{"formula": "TiSi3C4", "sg": "P3m1", "xc": "GFN1-xTB (tight binding)", "elastic modulus C13 [GPa]": 97.74, "elastic modulus C33 [GPa]": 336.7, "elastic modulus C44 [GPa]": 61.61}
{"formula": "ordered Zn0.5Cd0.5Se0.75Te0.25", "sg": "P3m1", "xc": "PBEsol", "elastic modulus C13 [GPa]": 35.89, "elastic modulus C33 [GPa]": 99.84, "elastic modulus C44 [GPa]": 15.75, "VRH Poisson's ratio": 0.342, "longitudinal sound speed in the polycrystalline material [km/s]": 3.753, "transverse elastic wave velocity in the polycrystal [km/s]": 1.841}